Simulation summary

DFT-r2SCAN run on La2PdIrIn4 (Amm2) finished: avg. distance from Pd to its 9 NNs = 2.943 angstrom